Simulation summary

## ordered Ge0.5Sn0.5O2 (Cmmm)
GGA-PBE results
bulk modulus: 195 GPa

## In2GaAlN4 (P21)
PET-MAD-S 1.6 (machine-learned potential) results
remark: without LO-TO splitting
highest-frequency Γ mode without LO–TO splitting: 715 1/cm

## ordered Ga0.5Al0.5Sb (Pmc21)
GGA-PBE results
longest center-to-vertex distance in the Al coordination polyhedron: 2.705 Å

## BiAlO3 (R3m), -1.5% biaxial strain parallel to (0001)
mBJ results
remark: doubtful
hole effective mass (harmonic mean over directions): 1.528 m0

## BiSbSeTe2 (C2/m), C2/m atomic arrangement with 67% mixed pairs
PBE+D3(BJ) results
ΔHf: -0.2 eV per atom

## rutile MgF2 (P42/mnm), at 5 GPa
GW (G0W0@PBEsol) results
computed bandgap energy: 11.8 eV
lab value: MgF2 (P42/mnm) at ambient pressure: band gap 12.0 eV

## TaMo3 (Pm-3n)
revPBE results
mean atomic volume: 17 A^3/atom

## CdSnO2 (P21/m), P = 3 GPa
PBE+D3(BJ) results
computed bandgap energy: 0.3 eV